Computed values

When In2CaBa2Sb4 (C2/m, no. 12) is calculated with DFT (r2SCAN), the mean interatomic distance between barium and its 7 nearest neighbouring atoms is 3.652 Å.